DFT results

A surface Rh atom (bonded to 9 Rh, and to 2 C of the adsorbate; 0.2 Å above the adsorbate-free surface's top heavy atom; one of 2 alike) beside intact adsorbed pyrrole on clean (111) surface of rhodium (coverage 1.01 per nm²) was studied in r²SCAN+rVV10, where its shortest Rh–Rh bond length equals 2.67 Å, its max. Rh-Rh bond distance equals 2.82 Å, its shortest surface–adsorbate Rh–C distance equals 2.11 Å and its max. Rh-C bond length (substrate-adsorbate) equals 2.16 Å.